{"formula": "orthorhombic Rh2MgCaO2", "sg": "Fmmm, orthorhombic", "xc": "r2SCAN", "formation energy from the elements [eV/atom]": -1.16}